WC gives the (100) surface of ZrTiGeSi3 (C2) (4.3 Å film) (remark: doubtful: it includes the strain energy of another functional's geometry) a surface energy σ of 1.62 J/m^2.
DFT (r2SCAN) predicts that a BeCd2O3(110) slab (Cmc21, #36) (film 10.0 angstroms in thickness) has a surface energy σ of 1.91 J/m^2.
hybrid DFT (HSE06) gives the (100) surface of Ta3NbV (C2/m) (13.2 Å film) (remark: doubtful: it includes the strain energy of another functional's geometry) a surface energy σ of 2.78 J/m^2.
DFT (PBEsol) gives a Ca2PtP(010) slab (Amm2, #38) (film 8.6 angstroms in thickness) a surface energy σ of 0.87 J/m^2.